Within DFT-PBEsol, Cu substituting for Fe (site 3 of 3) in Fe4CoNi11 in P4/mmm (25% Cu) is found to have a lattice constant a of 3.486 Å, a lattice constant c of 13.95 Å, a mean distance from the doped site to its 12 nearest neighbours of 2.470 Å and a change in volume per atom of -0.073 %.